{"formula": "otherwise clean Ge(001)-2×1 with one Ga atom as the first atom's dimer partner", "case": "reaction H* + H* → H2(g) (recombinative desorption) at neighbouring atoms of two dimers in one row (Ge-H and Ge-H), 2.56 nm² simulation cell", "xc": "HSE06-D3(BJ)//r²SCAN+rVV10", "remark": "r2SCAN+rVV10 missed its lab check on barriers", "activation barrier [eV]": 1.69, "reverse barrier (from the adsorbed products) [eV]": 0.37}
{"formula": "β-ZrF4(100) with one added ZrF4 unit", "case": "ligand transfer F* + SiCl3(CH3) → Cl* + SiFCl2(CH3), which hands Cl to the added Zr atom (originally bonded to 6 F), 1.54 nm² cell", "xc": "RPBE//r²SCAN+rVV10", "remark": "r2SCAN+rVV10 missed its lab check on barriers", "activation barrier (from the adsorbed state) [eV]": 0.77, "transition-state energy (relative to the separated reactants) [eV]": 1.05, "reverse barrier (from the adsorbed products) [eV]": 0.82, "overall barrier (largest rise from any state to a later one, desorption included) [eV]": 1.05}
{"formula": "bare IrO2(110)", "case": "etch step SF6(g) → 3 F (each on 1 Ir) + SF3 (on 1 O) (SF6 breaking its S-F bond), 1.20 nm² cell", "xc": "RPBE//r²SCAN+rVV10", "remark": "not checked against measurements; a structure isn't fully relaxed", "activation barrier (from the adsorbed state) [eV]": 0.14, "transition-state energy (relative to the separated reactants) [eV]": 0.53, "overall barrier (largest rise from any state to a later one) [eV]": 0.53}
{"formula": "amorphous La2Si2O7", "case": "reaction Si-O + CH3OH → Si-OCH3 + H-O of one molecule with one Si-O bond, at one 1.66 Å bond picked as typical, with the attacked Si bonded to 4 O, and the leaving O to 2 Si at an angle of 118° to the bond", "xc": "PBE0-D3(BJ) on r²SCAN+rVV10 geometries", "remark": "barely checked against measurements; a learned potential made the glass; other bonds change too; probably about 0.2 eV too low, to judge by coupled cluster on molecules; the search is unsure in glasses with a metal; includes the molecule's move from another atom, where it may react more easily", "activation barrier (from the molecule's lowest state beside the bond) [eV]": 1.16}
{"formula": "Si(100)-(2×1):Cl with one Cl on each dimer atom", "case": "etch step (*Si)2(*SiCl)SiCl + Cl(g) → (*Si)(*SiCl)SiCl2 + *Si• (Cl• breaking the Si-Si back bond; biaxially strained by -2%), in-plane supercell area: 1.14 nm2", "xc": "RPBE//r²SCAN+rVV10", "remark": "r2SCAN+rVV10 missed its lab check on barriers; a barrierless path may exist; a lower path may exist; semilocal DFT tends to lower or remove radicals' barriers; the saddle may be that of another motion", "activation barrier (from the start of the path) [eV]": 0.50}
{"formula": "Ge(111) with one Br bonded to every outermost Ge atom", "case": "etch step (*Ge)2GeBr2 + H2O(g) → (*Ge)GeBr2(OH) + *GeH (H2O breaking the Ge-Ge back bond; once the site has reacted with 1 Br2), in-plane supercell area: 1.25 nm2", "xc": "HSE06-D3(BJ)//r²SCAN+rVV10", "remark": "r2SCAN+rVV10 missed its lab check on barriers; a barrierless path may exist; a higher saddle may lie on the way; an adsorbed atom starts beneath the surface; includes the strain of a crowded layer; its electronic state is in doubt; other bonds change too; the saddle covers only a later part of the step", "activation barrier (from the start of the path) [eV]": 0.80, "transition-state energy (relative to the separated reactants) [eV]": -0.94}
{"formula": "hydroxylated rutile SnO2 (110) surface with terminal and bridging OH densities of 4.7 and 4.7 nm⁻² respectively", "case": "reaction OH* + H2S → SH* + H2O (surface group's replacement), 1.29 nm² simulation cell", "xc": "r²SCAN+rVV10", "remark": "not checked against measurements; sensitive to the slab's thickness", "activation barrier (from the adsorbed state) [eV]": 1.14, "transition-state energy (relative to the separated reactants) [eV]": 0.76, "reverse barrier (from the adsorbed products) [eV]": 1.24}
{"formula": "β-Si3N4(0001) (NH2: 6.0 nm⁻², NH: 6.0 nm⁻²)", "case": "etch step (*N)2(*NH)Ti(NH2) + HF(g) + H2O(g) → (*N)2(*NH)TiF + H2O(g) + NH3(g) (HF replacing NH2, with H2O as the proton's relay; Ti in place of the reacting Si atom), lateral cell size: 1.50 nm²", "xc": "HSE06-D3(BJ)//r²SCAN+rVV10 with a ωB97M-V cluster correction", "remark": "r2SCAN+rVV10 missed its lab check on barriers; a higher saddle may lie on the way; a proton is already shared or passed in the adsorbed state", "activation barrier (from the adsorbed state) [eV]": 0.58}